Task: estimate the hybrid DFT (HSE06) result for the (100) surface plane of Au3 Cu1 (I4/mmm) (5.9 Å thick film) (remark: doubtful: it includes the strain energy of another functional's geometry).
Answer: surface energy 1.10 J m-2

Q: What does MACE-MPA-0 (machine-learned potential) give for the (100) surface plane of Pt5 Sc2 Zn1 (Pbam) (11.1 Å thick film)?
A: The surface energy is 1.81 J m-2.

Task: estimate the MS1 result for the (110) surface plane of Fe1 Mg1 Sc2 (P4/mmm) (11.0 Å thick film) (remark: doubtful: it includes the strain energy of another functional's geometry).
Answer: surface energy 1.63 J m-2

Task: estimate the DFT (PBEsol) result for the (110) surface of TiTaNb2N4 (P4mm) (8.6 Å film).
Answer: surface energy 1.38 J m-2

Q: What does hybrid DFT (HSE06) give for the (100) surface of Ir3Ni (I4/mmm) (3.7 Å film) (remark: doubtful: it includes the strain energy of another functional's geometry)?
A: The surface energy is 2.98 J m-2.

Q: What does PET-OMat-S (machine-learned potential) give for the (001) surface plane of Ga1 K1 Se2 (C2/c) (21.4 Å thick film)?
A: The surface energy is 0.26 J m-2.

Q: What does hybrid DFT (HSE06) give for the (10-10) surface plane of Ba1 S3 Y2 (P-3m1) (10.3 Å thick film) (remark: doubtful: it includes the strain energy of another functional's geometry)?
A: The surface energy is 1.15 J m-2.

Task: estimate the r²SCAN+rVV10 result for the (11-20) surface plane of Ba1 F6 Re1 (R-3m) (11.2 Å thick film).
Answer: surface energy 0.39 J m-2

Q: What does WC give for the (100) surface plane of As5 Ga1 In4 (I-4) (4.7 Å thick film) (remark: doubtful: it includes the strain energy of another functional's geometry)?
A: The surface energy is 0.90 J m-2.

Q: What does AM05 give for the (110) surface plane of Au4 Ni1 (I4/m) (4.5 Å thick film)?
A: The surface energy is 1.56 J m-2.

Q: What does DFT (LDA) give for the (110) surface plane of Ge2 Se2 Sn1 Te1 (Cmc2_1) (11.4 Å thick film) (remark: doubtful: it includes the strain energy of another functional's geometry)?
A: The surface energy is 0.23 J m-2.

Q: What does PET-MAD-S 1.6 (machine-learned potential) give for the (110) surface plane of In1 Y2 Zn1 (P4/mmm) (12.7 Å thick film)?
A: The surface energy is 1.10 J m-2.

Task: estimate the DFT (PBEsol) result for the (11-20) surface plane of Al3 As3 Ga1 Sb1 (P3m1) (4.1 Å thick film).
Answer: surface energy 0.55 J m-2

Q: What does DFT (r2SCAN) give for the (10-10) surface plane of Cl6 Li1 Ti1 Tl2 (P-3m1) (11.9 Å thick film)?
A: The surface energy is 0.09 J m-2.

Task: estimate the DFT (PBEsol) result for the (010) surface plane of Ag3 Al5 (Cm) (7.3 Å thick film).
Answer: surface energy 1.12 J m-2

Task: estimate the r²SCAN+rVV10 result for the (010) surface plane of wolframite-type gallium orthotantalate (P2/c) (11.2 Å thick film).
Answer: surface energy 1.69 J m-2

Q: What does DFT (PBEsol) give for the (11-20) surface plane of Ag6 Sn1 Sr2 (P-3m1) (11.9 Å thick film)?
A: The surface energy is 0.82 J m-2.

Task: estimate the hybrid DFT (HSE06) result for the (110) surface plane of Au2 Bi2 Ge1 (P-1) (7.7 Å thick film) (remark: doubtful: it includes the strain energy of another functional's geometry).
Answer: surface energy 0.32 J m-2

Q: What does DFT (PBEsol) give for the (010) surface plane of N2 Ta1 Y1 (Pnma) (4.8 Å thick film)?
A: The surface energy is 2.27 J m-2.

Q: What does DFT (r2SCAN) give for the (101) surface of Sc2PdCu2 (I4/mmm) (9.6 Å film)?
A: The surface energy is 1.86 J m-2.

Task: estimate the BEEF-vdW result for the (001) surface plane of Co2 Sc5 (C2/c) (9.5 Å thick film) (remark: doubtful: it includes the strain energy of another functional's geometry).
Answer: surface energy 1.40 J m-2

Q: What does hybrid DFT (HSE06) give for the (110) surface plane of Ba2 Mg1 O6 Se1 (Fm-3m) (11.2 Å thick film)?
A: The surface energy is 1.11 J m-2.

Q: What does EAM (force field) give for the (110) surface plane of Fe4 Mo1 (I4/m) (13.5 Å thick film)?
A: The surface energy is 1.76 J m-2.

Q: What does PET-OMAD-S (machine-learned potential) give for the (010) surface plane of Al1 In1 Si2 Sr3 (Imm2) (11.9 Å thick film)?
A: The surface energy is 0.72 J m-2.